Formula; Symmetry; Functional; Result
Y4Cu3Sb8; I-42m, #121; r²SCAN; "Fermi-level DOS projected onto Y 4d orbitals (per eV per Y atom) 0.23; Fermi-level DOS projected onto Cu 3d orbitals (per eV per Cu atom) 0.093; Fermi-level DOS projected onto Sb 5s orbitals (per eV per Sb atom) 0.028; Fermi-level DOS projected onto Sb 5p orbitals (per eV per Sb atom) 0.32"
Ca2Ag3InAl4; P-4m2, #115; r²SCAN; "Fermi-level DOS projected onto Ca 3d orbitals (per eV per Ca atom) 0.43; Fermi-level DOS projected onto Ag 4d orbitals (per eV per Ag atom) 0.070; Fermi-level DOS projected onto In 5s orbitals (per eV per In atom) 0.027; Fermi-level DOS projected onto In 5p orbitals (per eV per In atom) 0.31; Fermi-level DOS projected onto Al 3p orbitals (per eV per Al atom) 0.55"